First-principles data

DFT-r2SCAN gives orthorhombic Ni3Sn (space group Pmmn, No. 59) a mean density of states in a window of roughly ±0.2 eV centred on E_F of 0.615 states/eV per atom. GFN1-xTB (tight binding) gives orthorhombic ordered Hf0.5Ti1.5CN (space group Pmmm, No. 47) (biaxially strained by -0.5% in the (001) plane) an E_strain of 0.478 meV atom⁻¹ and a mean in-plane stress σ_∥ (positive = tensile) of -2.139 GPa.